Ti2C(100) grown on TiC(100)
functional: r2SCAN+rVV10
work of separation: 4.58 J/m²
shortest distance across: 2.05 Å
contact potential: -0.780 eV

cubic GaN(110) grown on Bi4Ge3O12(110)
functional: r2SCAN+rVV10
work of separation: 1.55 J/m²
shortest distance across: 1.86 Å
interface dipole: 0.747 eV

P212121 GeF2(101) on R-3m CdCN2(01-12)
functional: r2SCAN+rVV10
work of separation: 0.349 J/m²
shortest distance across: 2.36 Å
interface dipole: -0.287 eV

Ba2NF(0001) grown on Nd2O3(0001)
functional: r2SCAN+rVV10
work of separation: 1.02 J/m²
shortest distance across: 2.31 Å
interface dipole: -0.148 eV

P63/mmc C(0001) on C2/m CuAl(11-2)
functional: r2SCAN+rVV10
work of separation: 0.407 J/m²
shortest distance across: 2.44 Å
contact potential: -0.170 eV

CsBr(110) grown on Si3Ge(110) [diamond structure (100)], coincidence cell 2
functional: r2SCAN+rVV10
work of separation: 0.303 J/m²
shortest distance across: 2.41 Å
interface dipole: -0.924 eV

Sr2GeSe4(100) grown on t-HfO2(100), coincidence cell 4
functional: r2SCAN+rVV10
work of separation: 0.887 J/m²
shortest distance across: 2.47 Å
interface dipole: -0.684 eV

Pm-3m FeCo(110) on I-43d Bi4Si3O12(110)
functional: r2SCAN+rVV10
remark: this method failed a lab check: work of separation
work of separation: 1.39 J/m²

Fd-3m LiZn(100) on P63/mmc MgMoN2(10-14), fit 2
functional: r2SCAN+rVV10
remark: this method failed a lab check: work of separation
work of separation: 2.19 J/m²

P6/mmm NdGa2(0001) on P4/nmm ZrSiS(001)
functional: r2SCAN+rVV10
work of separation: 2.06 J/m²
shortest distance across: 2.87 Å
contact potential: -1.24 eV

IrO2(100) grown on CuAl2(211)
functional: r2SCAN+rVV10
work of separation: 4.41 J/m²
shortest distance across: 1.75 Å
contact potential: 1.89 eV

F-43m CdS(110) on Cmce Ba2PdF6(100)
functional: r2SCAN+rVV10
work of separation: 0.851 J/m²
shortest distance across: 2.26 Å
interface dipole: 1.50 eV

HfS2(0001) grown on HfSiO4(101)
functional: r2SCAN+rVV10
work of separation: 0.504 J/m²
shortest distance across: 2.76 Å
interface dipole: -0.537 eV

Ibam SiS2(100) on P63mc BeO(0001)A
functional: r2SCAN+rVV10
work of separation: 0.683 J/m²
shortest distance across: 1.66 Å
interface dipole: 0.646 eV

CdSiAs2(110) grown on Ge(110)
functional: r2SCAN+rVV10
work of separation: 1.88 J/m²
shortest distance across: 2.42 Å
interface dipole: -0.242 eV

Ni3Si(111) grown on RbDyS2(0001)
functional: r2SCAN+rVV10
remark: this method failed a lab check: work of separation
work of separation: 0.452 J/m²

P63/mmc Be(0001) on I4/mmm Ca4Bi2O(001)
functional: r2SCAN+rVV10
remark: this method failed a lab check: work of separation
work of separation: 1.01 J/m²

ScAuSn(110) grown on hexagonal MoTe2(0001)
functional: r2SCAN+rVV10
work of separation: 0.577 J/m²
shortest distance across: 3.02 Å
interface dipole: 0.0533 eV

orthorhombic perovskite BaTiO3(010) grown on BaSnO3(110), coincidence cell 2
functional: r2SCAN+rVV10
work of separation: 3.03 J/m²
shortest distance across: 2.04 Å
interface dipole: -0.454 eV

I41md NbAs(101) on P42/nmc ZrO2(101), fit 3
functional: r2SCAN+rVV10
remark: this method failed a lab check: work of separation
work of separation: 1.52 J/m²

Ni2Ge(100) grown on VB2(10-11)
functional: r2SCAN+rVV10
work of separation: 2.94 J/m²
shortest distance across: 1.95 Å
contact potential: 0.00414 eV

Pt(100) grown on Ag(100), coincidence cell 4
functional: r2SCAN+rVV10
work of separation: 3.33 J/m²
shortest distance across: 2.67 Å
contact potential: 1.54 eV

Ni3Sn4(001) grown on ScAlN2(110) [wurtzite (10-10)]
functional: r2SCAN+rVV10
remark: this method failed a lab check: work of separation
work of separation: 1.48 J/m²

FeCo(110) grown on Lu2O3(110)
functional: r2SCAN+rVV10
remark: this method failed a lab check: work of separation
work of separation: 1.40 J/m²

Bi2Ir2O7(111) grown on Cu(111)
functional: r2SCAN+rVV10
work of separation: 2.00 J/m²
shortest distance across: 2.04 Å
contact potential: -0.975 eV

Ag(110) grown on Ru5Si3(110)
functional: r2SCAN+rVV10
work of separation: 3.00 J/m²
shortest distance across: 2.38 Å
contact potential: -0.467 eV

P6/mmm NdGa2(0001) on Pm-3n W(100), fit 2
functional: r2SCAN+rVV10
work of separation: 4.01 J/m²
shortest distance across: 2.58 Å
contact potential: 0.0891 eV

Ti2C(111) grown on InSe(0001) [P-6m2]
functional: r2SCAN+rVV10
remark: this method failed a lab check: work of separation
work of separation: 2.72 J/m²

Si3Ge(210) [diamond structure (310)] grown on KMgF3(100), coincidence cell 3
functional: r2SCAN+rVV10
work of separation: 0.351 J/m²
shortest distance across: 1.76 Å
interface dipole: 1.43 eV

cubic CdS(110) grown on IrAs3(110)
functional: r2SCAN+rVV10
work of separation: 1.13 J/m²
shortest distance across: 2.40 Å
interface dipole: 0.617 eV

YPtSb(100) grown on BaHfN2(001)
functional: r2SCAN+rVV10
work of separation: 0.886 J/m²
shortest distance across: 2.02 Å
interface dipole: 1.86 eV

KCuO2(010) grown on LiF(100)
functional: r2SCAN+rVV10
work of separation: 0.173 J/m²
shortest distance across: 2.84 Å
interface dipole: -0.354 eV